{"formula": "amorphous SiO2 surface model (OH coverage = 4.1 nm⁻²)", "case": "band of the rock of CH3 bonded to N (mixed with the symmetric N-C stretch of CH3 bonded to N; Si-N stretch of N bonded to two C and Si; the 5th highest in wavenumber of 6 such; one mode per cell) at the reacting site after the step O-H* + SiMe2(NMe2)2 → O-SiMe(NMe2)2* + CH4, cell area 1.5 nm²", "xc": "rev-vdW-DF2", "remark": "such values missed their lab check in r2SCAN+rVV10; one small patch, and a learned potential made the glass; the product may have lower forms", "harmonic wavenumber [cm-1]": 1001}
{"formula": "diamond cubic Si", "sg": "Fd-3m", "case": "Te on Si's site next to interstitial N, charge +1, Cs symmetry, local vibrational mode: the 2nd highest of 3", "xc": "HSE06 at r2SCAN's lattice", "harmonic wavenumber (64-site cell, one k-point) [cm-1]": 701}